{"compound": "ScNaTe2", "space_group": "R3m", "method": "r2SCAN", "remark": "doubtful", "harmonic mean of the directional hole effective masses [mₑ]": 0.333}
{"compound": "cesium sodium rhodium chloride (Cs₂NaRhCl₆)", "space_group": "Fm-3m", "method": "PBEsol", "harmonic mean of the directional hole effective masses [mₑ]": 3.155, "G_Hill [GPa]": 12.94, "aggregate Young's modulus Y (VRH) [GPa]": 32.82, "elastic stiffness coefficient c11 [GPa]": 43.75, "elastic stiffness coefficient c12 [GPa]": 13.46}
{"compound": "yttrium aluminum gallium oxide (Y₄Al₃GaO₁₂)", "space_group": "P-1", "method": "PBEsol", "harmonic mean of the directional hole effective masses [mₑ]": 1.109, "G_Hill [GPa]": 109.0, "aggregate Young's modulus Y (VRH) [GPa]": 277.1, "maximum phonon frequency at Γ (simulation cell) [cm⁻¹]": 701.2, "E_mix (ref. YGaO₃ and YAlO₃, both Pnma) [meV atom⁻¹]": 4.389, "Poisson's ratio (Voigt–Reuss–Hill average)": 0.271}
{"compound": "NBrCl", "space_group": "P-1", "method": "LDA", "remark": "doubtful", "harmonic mean of the directional hole effective masses [mₑ]": 1.899}
{"compound": "Cs₂SiCl₅Br", "space_group": "I4mm", "method": "r2SCAN", "remark": "doubtful", "harmonic mean of the directional hole effective masses [mₑ]": 1.669}
{"compound": "indium gallium aluminum nitride (In₃Ga₂Al₂N₇)", "space_group": "I-4m2", "method": "LDA", "harmonic mean of the directional hole effective masses [mₑ]": 0.378}
{"compound": "magnesium beryllium zinc telluride (MgBeZnTe₃)", "space_group": "P3m1", "method": "r2SCAN", "harmonic mean of the directional hole effective masses [mₑ]": 0.317}
{"compound": "Al₃AsSb₂", "space_group": "P3m1", "method": "r2SCAN+SOC", "harmonic mean of the directional hole effective masses [mₑ]": 0.199}
{"compound": "KGeSb", "space_group": "R3m", "method": "r2SCAN", "harmonic mean of the directional hole effective masses [mₑ]": 0.302}
{"compound": "potassium gold hydride (KAuH₂)", "space_group": "Immm", "method": "AM05", "harmonic mean of the directional hole effective masses [mₑ]": 0.519}
{"compound": "La₂C₂N₄ClF", "space_group": "Pm", "method": "SCAN+rVV10", "remark": "doubtful", "harmonic mean of the directional hole effective masses [mₑ]": 2.945}
{"compound": "GaBPSb", "space_group": "I2₁2₁2₁", "method": "r2SCAN", "harmonic mean of the directional hole effective masses [mₑ]": 0.192}
{"compound": "AuAlS2", "space_group": "P42/m", "method": "rev-vdW-DF2", "harmonic mean of the directional hole effective masses [mₑ]": 0.763, "G_Hill [GPa]": 9.29, "aggregate Young's modulus Y (VRH) [GPa]": 23.44, "energy relative to the R-3m phase [meV atom⁻¹]": 106.0, "Poisson's ratio (Voigt–Reuss–Hill average)": 0.261}
{"compound": "magnesium tin oxide (MgSn₃O₄)", "space_group": "I4mm", "method": "r2SCAN+rVV10", "harmonic mean of the directional hole effective masses [mₑ]": 1.447}
{"compound": "sodium silver antimonide (Na₃Ag₃Sb₂)", "space_group": "R-3m", "method": "r2SCAN+rVV10", "harmonic mean of the directional hole effective masses [mₑ]": 0.316}
{"compound": "rubidium potassium bismuth fluoride (RbKBi₂F₈)", "space_group": "C2/m", "method": "AM05", "remark": "doubtful", "harmonic mean of the directional hole effective masses [mₑ]": 3.703}
{"compound": "YInSTe", "space_group": "R3m", "method": "r2SCAN", "harmonic mean of the directional hole effective masses [mₑ]": 0.321}
{"compound": "bismuth indium selenide (BiIn₃Se₆)", "space_group": "Pm", "method": "rVV10", "harmonic mean of the directional hole effective masses [mₑ]": 0.512}
{"compound": "Ge3SeS5", "space_group": "R3", "method": "rVV10", "remark": "doubtful: the gap is so narrow that the bands may be inverted", "harmonic mean of the directional hole effective masses [mₑ]": 0.975}
{"compound": "cesium titanium oxide (Cs₂Ti₂O₅)", "space_group": "C2/m", "method": "r2SCAN", "remark": "doubtful", "harmonic mean of the directional hole effective masses [mₑ]": 4.484}
{"compound": "scandium gallium aluminum nitride (ScGaAl₂N₄)", "space_group": "P-42m", "method": "PBEsol", "harmonic mean of the directional hole effective masses [mₑ]": 2.811, "G_Hill [GPa]": 76.94, "aggregate Young's modulus Y (VRH) [GPa]": 202.1, "elastic stiffness coefficient c11 [GPa]": 238.7, "elastic stiffness coefficient c12 [GPa]": 148.4}
{"compound": "Cs₂SI₄", "space_group": "I4/mmm", "method": "HISS", "remark": "doubtful", "harmonic mean of the directional hole effective masses [mₑ]": 1.267}
{"compound": "strontium scandium oxide (Sr₂Sc₂O₅)", "space_group": "C2/m", "method": "r2SCAN", "remark": "doubtful", "harmonic mean of the directional hole effective masses [mₑ]": 1.547}
{"compound": "NaLi2BN2", "space_group": "I4/mmm", "method": "PBEsol", "remark": "doubtful", "harmonic mean of the directional hole effective masses [mₑ]": 1.045}
{"compound": "Ca2ZnTe3", "space_group": "P-3m1", "method": "r2SCAN", "harmonic mean of the directional hole effective masses [mₑ]": 0.348}
{"compound": "cesium potassium lithium telluride (CsKLi₂Te₂)", "space_group": "P4mm", "method": "r2SCAN", "harmonic mean of the directional hole effective masses [mₑ]": 0.812}
{"compound": "H4SnNI3", "space_group": "R3", "method": "PBEsol", "harmonic mean of the directional hole effective masses [mₑ]": 0.239, "G_Hill [GPa]": 4.86, "aggregate Young's modulus Y (VRH) [GPa]": 13.08, "elastic stiffness coefficient c11 [GPa]": 24.31, "elastic stiffness coefficient c12 [GPa]": 14.44}
{"compound": "BAl₃P₂As₂", "space_group": "Pmm2", "method": "SCAN+rVV10", "harmonic mean of the directional hole effective masses [mₑ]": 0.318}
{"compound": "KCu3Se2", "space_group": "P-3m1", "method": "LDA", "remark": "doubtful: it relaxed to a cell whose proportions differ from the given one's by over 8%", "harmonic mean of the directional hole effective masses [mₑ]": 0.482}
{"compound": "FeScB₂O₆", "space_group": "R-3", "method": "PBEsol", "remark": "not the ground state", "harmonic mean of the directional hole effective masses [mₑ]": 1.448, "G_Hill [GPa]": 84.35, "aggregate Young's modulus Y (VRH) [GPa]": 218.5, "elastic stiffness coefficient c11 [GPa]": 354.7, "elastic stiffness coefficient c12 [GPa]": 140.8, "elastic stiffness coefficient c13 [GPa]": 113.3}
{"compound": "Pb2Hg4Se3S3", "space_group": "P1", "method": "r2SCAN+rVV10", "harmonic mean of the directional hole effective masses [mₑ]": 1.093}
{"compound": "SnSiSe₃", "space_group": "P2₁/c", "method": "r2SCAN+rVV10", "harmonic mean of the directional hole effective masses [mₑ]": 0.724, "maximum phonon frequency at Γ (simulation cell) [cm⁻¹]": 483.3}